isolated neutral Nb–Pt atom pair, lowest electronic state found, relative to the separate atoms by scalar-relativistic CCSD(T) (remark: not checked against measurements; lacks spin-orbit coupling, which matters here) => interaction energy (1.8 Å apart) -0.814 eV, interaction energy (2 Å apart) -4.024 eV
amorphous indium gallium zinc oxide with an atomic ratio of In:Ga:Zn = 1:2:1, Zn atom (neighbours O at 1.95, 1.95, 1.96 and 1.97 Å; H at 1.94 Å; nearest metal Ga at 3.07 Å; 1.94 Å from the defect) at interstitial H (charge 0; as H on metal; nearest metals Zn at 1.9 Å, Ga at 2.7 Å, Ga at 3.0 Å, Ga at 3.2 Å and Zn at 3.4 Å) by LAK on r²SCAN geometries (remark: a learned potential made the glass; the structure isn't a minimum in HSE06; the isotropic part lacks core polarization; this form is never the stable one in HSE06) => isotropic ⁶⁷Zn hyperfine coupling -41.4 MHz, principal ⁶⁷Zn hyperfine value (smallest in size) -30.6 MHz, principal ⁶⁷Zn hyperfine value (middle in size) -43.0 MHz, principal ⁶⁷Zn hyperfine value (largest in size) -50.4 MHz
TiN(100) (clean surface), reaction Mo(PhEt)2 → C16H19Mo* + H* (by C-H scission, on the surface's metal atoms; Mo(PhEt)2 = bis(ethylbenzene)molybdenum) at a full inhibitor layer of pyridine (bound by pyridine → C5H4N* + ½ H2; 4.5 per nm²), less one molecule per cell,, 1.78 nm² cell by optB88-vdW//r²SCAN+rVV10 (remark: not checked against measurements; an unconfirmed saddle) => activation barrier (from the adsorbed state) 2.18 eV
BH3 on amorphous SiO2 with 4.1 OH/nm², coverage 0.69 per nm², intact by r²SCAN+rVV10 (remark: this method missed its lab check; one small patch, and a learned potential made the glass; the surface is metastable, as it has a lower form; at best metastable, as a reacted form is lower in r2SCAN+rVV10) => adsorption energy (against half a free B2H6 molecule) 0.05 eV
gas-phase dissociative ionization e⁻ + Si(OH)(OtBu)3 → Si(OH)(OtBu)2 + OtBu⁺ (rearranged) + 2 e⁻ by r²SCAN-D4//ωB97X-D3(BJ) (remark: not checked against measurements) => thermochemical threshold energy at 0 K 11.01 eV
Ti(0001) with 0.8×10¹⁴ Br/cm² on its terrace, etch step *TiBr2 + *Br → TiBr3(g) (the Ti is an adatom, and takes Br from the terrace), 1.19 nm² cell by rev-vdW-DF2//r²SCAN+rVV10 (remark: not checked against measurements; its electronic state is in doubt; other bonds change too; r2SCAN+rVV10's magnetism here may be an artefact; the open-shell product is less sure) => overall barrier (largest rise from any state to a later one, desorption included) 5.42 eV
4H-SiC(0001), with one H on each top Si atom, after adsorbing 8.1 H per nm², removal of one surface atom as CH4(g), 0.98 nm² cell by r²SCAN+rVV10 (remark: not checked against measurements; a rebuilt layer, which a real surface needn't reach; an upper bound; on the hexagonally stacked one of this polytype's two terraces) => removal energy (at the easiest site found, with any ligands taken from the surface) 3.08 eV
bare, unpassivated (0001) surface of the α polymorph of Al2O3, C atom (in C6H16NSi; bonded to H, 2 C and N; one of 2 alike) of reacted SiH3(NiPr2) (split into C6H16NSi (on Al and O) and H (on Al)), coverage 0.73 per nm² by r²SCAN ΔSCF on r²SCAN+rVV10 geometries (remark: not checked against measurements; other products may be lower) => core-level C 1s binding-energy shift (relative to C bonded to H, N and 2 C in gaseous SiH3(NiPr2)) -0.06 eV, initial-state part of the C 1s shift (relative to C bonded to H, N and 2 C in gaseous SiH3(NiPr2)) 0.88 eV, final-state (screening) part of the C 1s shift (relative to C bonded to H, N and 2 C in gaseous SiH3(NiPr2)) -0.94 eV
reaction Ru(C2H5)Cp(CO)* → Ru(C2H5)(Cp)* + CO* on Ru(10-11) by harmonic transition-state theory on optB88-vdW//rev-vdW-DF2 (remark: the same calculation in rev-vdW-DF2 missed its lab check on barriers; a bond is so stretched that an adsorbate may be little more than its pieces; the barrier may be far too high, as the path may not begin at the reactant's lowest pose; the path may not begin at the reactant's pose) => log10 of the forward rate constant in s⁻¹ (200 °C) 4.5, log10 of the forward rate constant in s⁻¹ (300 °C) 5.9, log10 of the forward rate constant in s⁻¹ (400 °C) 6.8
alpha-AlF3 (R-3c, #167), point defect Ti_i by r²SCAN (remark: the guest may have taken a host atom's site) => distance from the Ti atom to its nearest neighbour, F (charge +4) 1.78 Å
RhCl(ad) + H(ad) → Rh(ad) + HCl(ad) on Rh(111) by harmonic transition-state theory on r²SCAN+rVV10//rev-vdW-DF2 (remark: the same calculation in rev-vdW-DF2 missed its lab check on barriers; only an estimate, as no saddle converged; the slab's lower magnetic state isn't used) => log10 of the forward rate constant in s⁻¹ (200 °C, per site at unit coverages) -5.1, log10 of the forward rate constant in s⁻¹ (300 °C, per site at unit coverages) -1.8, log10 of the forward rate constant in s⁻¹ (400 °C, per site at unit coverages) 0.6, log10 of the backward rate constant in s⁻¹ (300 °C, per site at unit coverages) 11.5
fcc Ir(111)–C2/m CuAl(010) contact, listed from the bottom up, matched at 21:2 surface cells, strained by up to 1.6%, each crystal's close-packed rows turned from the last one's by 3° by r²SCAN (remark: an idealized interface) => interlayer spacing (between the lower Ir and the upper CuAl) 2.09 Å, shortest Ir-Al distance (between the lower Ir and the upper CuAl) 2.46 Å, shortest Ir-Cu distance (between the lower Ir and the upper CuAl) 2.56 Å
C (Fd-3m, #227), (H_i–B_C) defect complex, charge 0, C1 but nearly Cs symmetry, local vibrational mode: the 3rd highest of 3 by r²SCAN => share of the mode's kinetic energy (on the defect's B) 0.36, share of the mode's kinetic energy (on a C 1.53 Å from the defect's B, the higher in share of 2 such) 0.22, share of the mode's kinetic energy (on a C 1.53 Å from the defect's B, the lower in share of 2 such) 0.22, angle of the motion from a ⟨110⟩ direction (for the defect's B) 0 degrees
solid C14H36GeN8 (SMILES CN(C)C(=[N][Ge]([N]=C(N(C)C)N(C)C)([N](C)C)[N](C)C)N(C)C), molecular crystal, space group P21/c, 4 formula units per primitive cell by rev-vdW-DF2 => mean Ge-N bond length 1.851 Å, shortest intermolecular N-H contact 2.47 Å, shortest intermolecular C-H contact 2.66 Å, shortest intermolecular H-H contact 2.14 Å
amorphous indium gallium zinc oxide with an atomic ratio of In:Ga:Zn = 10:1:1, In atom (bonded to 6 O; 3.74 Å from the defect) at interstitial H (charge -1; as H on metal; nearest metals In at 1.9 Å, In at 2.3 Å, In at 2.9 Å, Ga at 3.1 Å and Ga at 3.4 Å) by r²SCAN (remark: not checked against measurements; a learned potential made the glass; usually not the lowest form at this charge; without the cell's charged background, about 0.2 eV higher per unit of positive charge; with the core hole its sign may differ) => initial-state In 1s binding-energy shift (relative to its element's mean in the defect-free film) -0.10 eV, initial-state In 1s binding-energy shift (relative to the same atom without the defect) -0.08 eV
perovskite-type SrTiO3, (001) film clamped to the lattice of SrRuO3, space group P1, pseudocubic axes a ≤ b by DFT-LDA (remark: the same calculation in PBEsol on the r2SCAN+rVV10 structure missed its lab check; its symmetry isn't settled) => optical permittivity along a 6.23, optical permittivity along b 6.35, optical permittivity along c 6.32
yttrium- and fluorine-doped HfO2 in the nonpolar Pbcn o-phase (6.25% of cation sites and 3.12% of anion sites, respectively), stress-free, one quasi-random Hf30Y2O62F2 cell by r²SCAN (remark: not checked against measurements) => energy relative to the polar Pca21 phase 34.7 meV per formula unit
β-Si3N4 (P63/m, #176), point defect Sb_Si, charge 0, spin 1/2, about Cs symmetry, nucleus: Sb with 4 N at 1.99 to 2.03 Å, part of the defect and with the most spin by HSE (remark: this charge is never the stable one; the isotropic part lacks core polarization) => isotropic ¹²¹Sb hyperfine coupling a 9931 MHz, axial ¹²¹Sb hyperfine coupling b (A∥ = a + 2b) 133 MHz
HF2⁻-induced splitting of the Hf–O bond in a water-solvated hafnium silicate cluster (Hf(OH)3-OSi(OH)3), 3 further explicit waters, etchant at 1 mol/L, a path on which the metal first binds the new group by ωB97M-V/C-PCM//B3LYP-D4 (remark: this method missed its lab check; includes the metal's uptake of water; the metal may hold too few waters; forms with a further bridge, which can be much lower, were left out) => Gibbs energy of the third intermediate relative to the separated reactants (with the bond whole and a new group other than water on the metal, 25 °C) -122.0 kJ/mol, Gibbs energy of the product complex relative to the separated reactants (25 °C) -128.6 kJ/mol
gas-phase atomization of LaF to La + F by ωB97M-V//ωB97X-D3(BJ) (remark: not checked against measurements; includes a large, rough spin-orbit shift; spin-contaminated; an atom's spin-orbit lowering may be too small) => bond dissociation energy at 0 K 6.66 eV
gaseous SeCl(NCO) by PBE0-D3(BJ) => dipole moment 1.65 D, HOMO energy -6.94 eV, calculated HOMO-LUMO gap 4.27 eV, zero-point energy 37.6 kJ/mol, standard entropy at 298 K 346 J/(mol K), harmonic wavenumber of the strongest infrared band 2338 cm-1
H-terminated Si0.5Ge0.5(100)-(2×1) surface with one H per dimer atom, etch step (*Ge)2(*SiH)GeH + HF(g) → (*Ge)2(*SiH)GeF + H2(g) (HF replacing H), 1.22 nm² cell by HSE06-D3(BJ)//r²SCAN+rVV10 (remark: not checked against measurements; one random arrangement of the alloy) => adsorption energy before reaction (negative if bound) -0.19 eV, reaction energy (from the separated reactants to the separated products) -0.21 eV, reaction energy (from the separated reactants to the adsorbed products, before desorption) -0.29 eV, desorption energy of the gaseous product 0.08 eV
first transition state for cleavage of the Si–Sn bond in the SiGeSn cluster model SiH2(OH)-SnH3 by OH⁻ in aqueous solution, 3 further explicit waters, etchant at 1 mol/L, associative path; at this point: Si-O forms and H transfer by B3LYP-D4/C-PCM => Si-Sn distance (bond to the leaving group) 2.573 Å, magnitude of the imaginary frequency 146 cm-1, Si-O distance (forming bond) 2.441 Å, angle between the forming bond and the bond to the leaving group 80 degrees
cation-codoped polar orthorhombic ZrO2 containing La (3.12% of cation sites) and Nb (3.12% of cation sites), stress-free, one quasi-random Zr30LaNbO64 cell, single domain, axis 1 the long one and 3 along the polarization as counted from fluorite by r²SCAN (remark: not checked against measurements) => elastic constant C11 323 GPa, elastic constant C22 376 GPa, elastic constant C33 365 GPa, elastic constant C23 125 GPa, elastic constant C13 94 GPa, elastic constant C12 125 GPa